## CuScCaSe₃ in P2₁/m, monoclinic
LAK results
remark: doubtful: it includes the strain energy of another functional's geometry
formation energy: -1.55 eV per atom

## Ga₃LiCa in I4̄m2, tetragonal
rev-vdW-DF2 results
remark: doubtful: it includes the strain energy of another functional's geometry
formation energy: -0.44 eV per atom

## PdZnO2 in R-3m
LDA results
remark: doubtful: it includes the strain energy of another functional's geometry
formation energy: -1.14 eV per atom

## GaAlAg₂O₄ in P6̄m2, hexagonal, SL with (m, n) = (2, 2)
PBEsol results
formation energy: -1.65 eV per atom

## Ir₃Hf₂ in I4/mmm, tetragonal
PBEsol results
formation energy: -0.69 eV per atom

## LaTaFeSn2 in Cmmm, 2 + 2 superlattice
PBEsol results
formation energy: -0.18 eV per atom

## AgCuRb₄P₂ in Amm2, orthorhombic, SL with (m, n) = (2, 2)
r²SCAN results
formation energy: -0.40 eV per atom

## Sn₂Ni₂La₂SiGe in Amm2, orthorhombic, SL with (m, n) = (1, 1)
HSE06 results
remark: doubtful: it includes the strain energy of another functional's geometry
formation energy: -0.80 eV per atom

## M-type lutetium tantalate
SevenNet-l3i5+D3(BJ) (machine-learned potential) results
formation energy: -3.34 eV per atom

## TaVSi4 in P4/mmm, 1 + 1 superlattice
r²SCAN results
formation energy: -0.36 eV per atom

## Ta2VFe in P4/mmm
PET-OMat-S (machine-learned potential) results
formation energy: -0.12 eV per atom

## Al₂SeSBrCl in Pm, monoclinic, SL with (m, n) = (2, 2)
r2SCAN+D3(BJ) results
formation energy: -1.36 eV per atom

## HgCuZn₆Mn₂Zr₂ in R3m, rhombohedral, SL with (m, n) = (1, 1)
SevenNet-l3i5 (machine-learned potential) results
formation energy: -0.08 eV per atom

## Ni₈N in Fm3̄m, cubic
r²SCAN results
remark: doubtful: it includes the strain energy of another functional's geometry
formation energy: 0.06 eV per atom

## BiSnIn in P3m1, trigonal
mBEEF results
formation energy: 0.11 eV per atom

## Bi₂Sn₂Te₃Se₃ in Pm, monoclinic, SL with (m, n) = (1, 1)
r2SCAN+rVV10 results
formation energy: -0.30 eV per atom

## TiTe (titanium monotelluride) in P6̄m2, hexagonal
PET-MAD-S 1.6 (machine-learned potential) results
formation energy: -0.72 eV per atom

## SnGaHf₄ in Pbcm, orthorhombic, SL with (m, n) = (2, 2)
PBEsol results
formation energy: -0.38 eV per atom

## Co₄VLu in F4̄3m, cubic
PBEsol results
remark: doubtful
formation energy: -0.09 eV per atom

## NbAs2 in C2/m
PBEsol results
formation energy: -0.59 eV per atom

## SbAs₅ in Cm, monoclinic
PET-OMAD-S (machine-learned potential) results
formation energy: 0.01 eV per atom

## Au₅Pt in P4/mmm, tetragonal
LDA results
remark: doubtful: it includes the strain energy of another functional's geometry
formation energy: 0.04 eV per atom

## Rh6CoNi in P4/mmm, 1 + 1 superlattice
PBEsol results
formation energy: 0.06 eV per atom

## Zn₃NiCe₂ in Pmm2, orthorhombic
PET-OMat-S (machine-learned potential) results
formation energy: -0.32 eV per atom